DFT results

Formula & Symmetry & Case & Theory & Remark & d_min(In–F), q = +1 [Å] & Displacement of In from the lattice site in charge state +1 [Å] & d_min(In–F), q = 0 [Å] & Displacement of In from the lattice site in charge state 0 [Å] & d_min(In–F), q = -2 [Å] & Displacement of In from the lattice site in charge state -2 [Å] \\
\hline
α-AlF3 & R-3c & In on Al's site & DD-RSH-CAM & this charge state isn't settled & 1.94 & 0.23 & 2.00 & 0.00 & 2.14 & 0.69 \\